First-principles data

## Na2CuF4 in P21/c, (010) surface, 4.6 Å film
PBE+D4 results
electron affinity: 2.93 eV

## ordered AlTe$_{0.5}$Se$_{0.5}$ in No. 160, free-standing 2D crystal, 2-layer slab
PBE+D3(BJ) results
remark: doubtful
electron affinity: 3.68 eV

## Ga2BiSbTe6, sheet
AM05 results
remark: doubtful
electron affinity: 4.27 eV

## rutile HfO$_{2}$(100) in No. 136, 7.3 Å slab
HSE06@PBE results
electron affinity: 3.21 eV
experimental value: HfO2 (phase not stated): electron affinity 2.7 eV

## Rb$_{2}$SiBrI$_{5}$(100) in No. 107, 15.8 Å slab
GGA-PBE results
electron affinity: 4.96 eV

## SnGeSi$_{4}$(010) in No. 44, H-terminated 6.0 Å slab
LDA results
electron affinity: 3.43 eV

## WCu$_{2}$P$_{2}$Cl$_{2}$ in No. 42, free-standing 2D crystal, 1L nanosheet
r²SCAN+D3(BJ) results
remark: doubtful
electron affinity: 3.67 eV

## alpha-GaLiO$_{2}$(11-20), 8.7 Å slab
HSE06@PBE results
electron affinity: 2.99 eV

## ordered PdTe$_{0.5}$Se$_{1.5}$(100) in No. 4, 12.1 Å slab
r²SCAN results
electron affinity: 4.36 eV

## WMoSe4 in Pmmn, sheet, 1 layer
r²SCAN+D3(BJ)-ATM results
electron affinity: 3.84 eV

## AlLiS$_{2}$(11-20) in No. 160, 7.6 Å slab
GGA-PBE results
electron affinity: 3.51 eV

## YBiO$_{2}$Te(100) in No. 107, 7.8 Å slab
HSE06@PBE results
electron affinity: 2.34 eV

## MgHg3ZnTe5 in Imm2, (100) surface, 6.8 Å film
optB88-vdW results
electron affinity: 3.87 eV

## B3N2P in Cm, (010) surface, 5.3 Å film
PBE+D3(BJ) results
electron affinity: 5.33 eV

## ordered Mg$_{0.5}$Zn$_{0.5}$S$_{0.5}$Se$_{0.5}$(11-20) in No. 156, 8.1 Å slab
revPBE+D3(BJ) results
electron affinity: 3.37 eV

## ordered In$_{0.6}$Al$_{0.4}$P(11-20) in No. 160, 8.1 Å slab
GGA-PBEsol results
electron affinity: 4.15 eV